Calculated properties

1. bare amorphous InGaZnO4, surface In atom (bonded to 4 O, and to N of the adsorbate; 1.1 Å below the adsorbate-free surface's top heavy atom) beside intact adsorbed Sn(NMe2)4, coverage 0.86 per nm²: PBEsol ΔSCF on r2SCAN+rVV10 geometries (remark: its lab check passed, but had no case like this; one small patch, and a learned potential made the glass; its calibration, in a metal, may not carry over) In 3d5/2 XPS binding energy referred to the vacuum level of the surface before adsorption and calibrated to a single measured peak 449.98 eV